We ran r2SCAN on a Zn atom (bonded to 4 O; 3.03 Å from the defect) at an O vacancy (charge +2; the missing O was bonded to 1 Ga and 2 Zn; nearest metals Zn at 2.2 Å, Ga at 2.7 Å, Zn at 2.8 Å, Zn at 3.0 Å and Ga at 3.5 Å) in InGaZnO4 (amorphous, quench rate = 3 K/ps) (remark: not checked against measurements; a learned potential made the glass; includes a lasting rearrangement of the glass; without the cell's charged background, about 0.2 eV higher per unit of positive charge; with the core hole its sign may differ) and found that its Zn 1s binding energy shift in the initial-state approximation, relative to the Zn mean in the pristine film is -0.10 eV and its Zn 1s binding energy shift in the initial-state approximation, relative to the same atom without the defect is 0.21 eV.

When a Zn atom (neighbours O at 1.86, 1.89 and 1.96 Å; nearest metal Ga at 2.94 Å; 2.38 Å from the defect) at an O vacancy (charge +2; the missing O was bonded to 1 In and 2 Zn; nearest metals Zn at 2.0 Å, Zn at 2.4 Å, In at 2.7 Å, Ga at 3.1 Å and Ga at 3.5 Å) in amorphous mixed oxide of indium, gallium and zinc in the atomic proportions 1:1:2 is calculated with r2SCAN (remark: not checked against measurements; a learned potential made the glass; without the cell's charged background, about 0.2 eV higher per unit of positive charge; with the core hole its sign may differ), the Zn 1s binding energy shift in the initial-state approximation, relative to the Zn mean in the pristine film is 1.03 eV and the Zn 1s binding energy shift in the initial-state approximation, relative to the same atom without the defect is 0.81 eV.

When a Zn atom (bonded to 4 O; 3.58 Å from the defect) at an O vacancy (charge +2; the missing O was bonded to 3 Ga; nearest metals Ga at 2.5 Å, Ga at 3.3 Å, Zn at 3.3 Å, Zn at 3.4 Å and Ga at 3.5 Å) in a-GaZnO (Ga:Zn = 2:1) is calculated with r2SCAN (remark: not checked against measurements; a learned potential made the glass; includes a lasting rearrangement of the glass; without the cell's charged background, about 0.2 eV higher per unit of positive charge; with the core hole its sign may differ), the Zn 1s binding energy shift in the initial-state approximation, relative to the Zn mean in the pristine film is 0.11 eV and the Zn 1s binding energy shift in the initial-state approximation, relative to the same atom without the defect is 0.28 eV.

We ran r2SCAN on a Zn atom (neighbours O at 1.82, 1.90 and 1.93 Å; nearest metal In at 3.02 Å; 2.03 Å from the defect) at an O vacancy (charge +2; the missing O was bonded to 1 In and 2 Zn; nearest metals Zn at 2.0 Å, In at 2.1 Å, Zn at 2.4 Å, Zn at 3.4 Å and Zn at 3.4 Å) in amorphous In-Zn oxide (In:Zn = 1:1) (remark: not checked against measurements; a learned potential made the glass; includes a lasting rearrangement of the glass; without the cell's charged background, about 0.2 eV higher per unit of positive charge; with the core hole its sign may differ) and found that its Zn 1s binding energy shift in the initial-state approximation, relative to the Zn mean in the pristine film is 1.10 eV and its Zn 1s binding energy shift in the initial-state approximation, relative to the same atom without the defect is 0.99 eV.

When a Zn atom (bonded to 4 O; 3.72 Å from the defect) at interstitial H (charge -1; as H on metal; nearest metals In at 1.9 Å, In at 1.9 Å, In at 3.2 Å, In at 3.2 Å and In at 3.5 Å) in a-InZnO (In:Zn = 5:1) is calculated with r2SCAN (remark: not checked against measurements; a learned potential made the glass; usually not the lowest form at this charge; includes a lasting rearrangement of the glass; without the cell's charged background, about 0.2 eV higher per unit of positive charge; with the core hole its sign may differ), the Zn 1s binding energy shift in the initial-state approximation, relative to the Zn mean in the pristine film is 0.07 eV and the Zn 1s binding energy shift in the initial-state approximation, relative to the same atom without the defect is -0.11 eV.

We ran r2SCAN on a Zn atom (with a share of the trapped electrons; neighbours O at 1.96, 1.99 and 2.08 Å; nearest metal Zn at 2.48 Å; 1.87 Å from the defect) at an O vacancy (charge 0; the missing O was bonded to 4 Zn; nearest metals Zn at 1.5 Å, Zn at 1.5 Å, Zn at 1.9 Å, Zn at 2.4 Å and Zn at 3.4 Å) in amorphous Ga-Zn oxide (Ga:Zn = 1:5) (remark: not checked against measurements; a learned potential made the glass; with the core hole its sign may differ) and found that its Zn 1s binding energy shift in the initial-state approximation, relative to the Zn mean in the pristine film is 0.92 eV and its Zn 1s binding energy shift in the initial-state approximation, relative to the same atom without the defect is 0.63 eV.

We ran r2SCAN on a Zn atom (bonded to 4 O; 3.70 Å from the defect) at interstitial H (charge -1; as a hydroxyl; nearest metals Ga at 2.3 Å, Ga at 2.6 Å, Ga at 2.7 Å, Zn at 3.0 Å and Ga at 3.2 Å) in a-GaZnO (Ga:Zn = 5:1) (remark: not checked against measurements; a learned potential made the glass; metals trap two of the electrons; includes a lasting rearrangement of the glass; without the cell's charged background, about 0.2 eV higher per unit of positive charge; with the core hole its sign may differ) and found that its Zn 1s binding energy shift in the initial-state approximation, relative to the Zn mean in the pristine film is 0.37 eV and its Zn 1s binding energy shift in the initial-state approximation, relative to the same atom without the defect is -0.12 eV.

When a Zn atom (bonded to 4 O; 2.31 Å from the defect) at an O vacancy (charge 0; the missing O was bonded to 1 In, 1 Ga and 1 Zn; nearest metals In at 2.3 Å, Zn at 2.3 Å, Ga at 2.6 Å, Ga at 2.6 Å and Zn at 3.2 Å) in amorphous mixed oxide of indium, gallium and zinc in the atomic proportions 1:4:1 is calculated with r2SCAN (remark: not checked against measurements; a learned potential made the glass; it may ionize in a larger cell; includes a lasting rearrangement of the glass; with the core hole its sign may differ), the Zn 1s binding energy shift in the initial-state approximation, relative to the Zn mean in the pristine film is 0.09 eV and the Zn 1s binding energy shift in the initial-state approximation, relative to the same atom without the defect is -0.41 eV.